[transition-state theory on r2SCAN+rVV10] a-HfO2 with a surface OH coverage of 6.7 per nm², reaction C3H7O* + H2O → iPrOH + OH* at a full inhibitor layer of isopropanol (bound by iPrOH + OH* → C3H7O* + H2O; 5.0 per nm²), 1.19 nm² surface unit cell, gas-phase pressure of 10 Pa (remark: this method missed its lab check on layers' densities and losses; an unconfirmed saddle; one patch of a glass that a learned potential made; the top comes before the co-reactant splits; with estimated vibrations): Arrhenius activation energy of the reaction from the adsorbed state (250 °C) = 0.83 eV, log10 of the prefactor of the reaction from the adsorbed state in s⁻¹ (250 °C) = 15.4, log10 of the rate constant of the reaction from the adsorbed state in s⁻¹ (250 °C) = 7.4, log10 of the reaction probability per collision (250 °C) = -2.4